Calculated properties

Na2UF6 [Immm] by HSE -> magnitude of the largest U magnetic moment within atomic spheres 1.68 μB
BNiO₅Rh [P1̄] by HSE -> magnitude of the largest Ni magnetic moment within atomic spheres 1.62 μB, magnitude of the largest Rh magnetic moment within atomic spheres 0.78 μB, magnitude of the largest O magnetic moment within atomic spheres 0.32 μB
O₈PdRbS₂ [C2/m] by HSE -> magnitude of the largest Pd magnetic moment within atomic spheres 0.65 μB
F₁₂KTl₂V₃ [R3̄m] by HSE -> magnitude of the largest V magnetic moment within atomic spheres 1.52 μB